According to DFT (r2SCAN), the point defect La_Lu in fergusonite lutetium niobate (C2/c) (1 in 4) (remark: doubtful) has a substitution energy E_sub of 0.39 eV.
At the DFT (r2SCAN) level, the point defect S_I in gamma-copper(I) iodide (1 in 16) shows an a-axis length of 5.968 angstrom, a mean distance between the dopant and its 4 nearest neighbours of 2.196 angstrom and a relative change in mean atomic volume of -2.584 %.
At the HISS level, the point defect Bi_Nb (site 2 of 2) in alpha-diniobium carbide (Pnma) (1 in 16) shows a near-Fermi-level density of states (DOS, window half-width ≈ 0.4 eV) of 0.267 states/eV per atom.
According to DFT (r2SCAN), tetragonal AgLiCs2Br3Cl (P4mm) has a ΔHf of -1.71 eV atom⁻¹.
At the MACE-MPA-0 (machine-learned potential) level, tetragonal ZnHf5 (P4/mmm) shows a ΔHf of -0.05 eV atom⁻¹.
According to DFT (PBEsol), the (110) surface of WIr2Al (P4/mmm) (8.0 Å film) has a workfunction of 4.92 eV.
At the DFT (r2SCAN) level, tetragonal Al3TiSc12 (P4/mmm) shows a near-Fermi-level density of states (DOS, window half-width ≈ 0.4 eV) of 1.274 states/eV per atom.
At the hybrid DFT (HSE06) level, the (10-10) facet of hexagonal GaScMg (P6_3/mmc) (8.2 Å film) (remark: doubtful: it includes the strain energy of another functional's geometry) shows a surface energy per unit area of 1.66 J m⁻².